Computed values

| crystal | symmetry | case | functional | remark | result |
|---|---|---|---|---|---|
| ScSeCl | #59 | sheet, 1-layer | LDA | - | ionization potential 6.06 eV |
| AlB2-type scandium diboride | - | Ga_{Sc} defect, 12.5% Ga doping | HSE06 | - | electronic density of states near the Fermi level (within about 0.4 eV) 0.227 states/eV per atom |
| bridgmanite (magnesium metasilicate) | #62 | Mo_{Mg} defect, 1 out of 8 | HSE06 | - | lattice parameter along the a axis 4.968 angstrom; b-axis length 6.984 angstrom; cell parameter along the c axis 4.847 angstrom; avg. dopant–NN distance (8 neighbors) 2.250 angstrom; volumetric strain based on volume per atom 4.027 % |
| CdHgZnSe3 | Cm | - | Stillinger-Weber (force field) | - | Voigt–Reuss–Hill shear modulus 25.31 GPa; polycrystalline Young's modulus (Hill) 66.06 GPa; isotropic Poisson ratio (VRH) 0.305; longitudinal sound velocity v_l (polycrystalline) 3.717 km/s; transverse sound velocity v_t of the polycrystalline aggregate 1.969 km/s; Debye temperature derived from elastic moduli 220.9 K |
| two-layer pseudowollastonite (calcium metasilicate) | #15 | Ag_{Ca} defect (site 2 of 2), 1 out of 6 | PBEsol | - | computed maximum bandgap in the neighbourhood of the Fermi energy 3.171 eV; computed energy gap between occupied and unoccupied states 0.520 eV |
| Fe₂Co₃Ni₃ | #2 | - | HSE06 | - | computed energy band gap 0.00 eV |
| Ti₄FeNi(1 0 0) surface | #65 | 8.4 Å slab | r2SCAN-L | doubtful: it includes the strain energy of another functional's geometry | surface energy per unit area 1.95 J/m^2 |
| W₄Ni₉(101̄1) surface | #166 | 11.8 Å slab | PBEsol | - | computed energy band gap 0.00 eV |
| La₂MoO₆ | #142 | Na_{Mo} defect, 1 out of 4 | WC | - | net magnetic moment of the simulation cell (spin only) 5 μ_B; max. atomic spin moment m_s 0.879 μ_B |
| WRh3 | P63/mmc | Co substituting for Rh, 1 in 18 | r2SCAN | doubtful | net magnetic moment of the simulation cell (spin only) 2.443 μ_B; max. atomic spin moment m_s 1.659 μ_B |
| Ti₂Pd₂In(1 0 0) surface | #127 | 14.7 Å slab | HISS | - | electronic density of states near the Fermi level (within about 0.2 eV) 0.485 states/eV per atom |
| Co₄Pd(101̄1) surface | #166 | 4.4 Å slab | optB88-vdW | - | net magnetization 1.50 μB/atom |
| ScFe4Ga | F-43m | W substituting for Sc, 1 in 4 | HSE06 | - | electronic density of states near the Fermi level (within about 0.4 eV) 0.453 states/eV per atom; degree of spin polarisation around E_F -24.40 %; net magnetic moment of the simulation cell (spin only) 40.24 μ_B; max. atomic spin moment m_s 2.946 μ_B |
| Hf2Nb2S5Te3 | Pm | As substituting for Te (site 3 of 3), 1 in 6 | rev-vdW-DF2 | - | substitution energy E_sub 0.38 eV |
| Fe5Pt4Ni4 | P-1 | Mo substituting for Fe (next to 4 Fe, 3 Ni and 5 Pt), 1 in 10 | PBEsol | doubtful | substitution energy E_sub -0.02 eV |
| Ca3Ir4Sn4 | I-43m | (001) surface, 8.0 Å film | PBEsol | - | electronic density of states near the Fermi level (within about 0.2 eV) 0.710 states/eV per atom |